{"formula": "orthorhombic zirconium disulphide", "sg": "Pca21, orthorhombic", "case": "-1.5% uniaxial strain along [100]", "xc": "r2SCAN", "hole mass (harmonic mean over directions) [m_e]": 0.465, "energy relative to the unstrained cell [meV/atom]": 2.226, "uniaxial stress, positive in tension [GPa]": -2.360}
{"formula": "rhombohedral ZrSiC2", "sg": "R3m, rhombohedral", "case": "at 7.5 GPa", "xc": "PBEsol", "hole mass (harmonic mean over directions) [m_e]": 0.838}
{"formula": "monoclinic CdZnTe2", "sg": "Cm, monoclinic", "case": "-3% biaxial strain in the (001) plane", "xc": "optB88-vdW", "hole mass (harmonic mean over directions) [m_e]": 0.206}
{"formula": "monoclinic cadmium metastannate", "sg": "C2/m, monoclinic", "case": "-3% biaxial strain in the (001) plane, other dimensions held", "xc": "LAK", "remark": "doubtful", "hole mass (harmonic mean over directions) [m_e]": 4.087}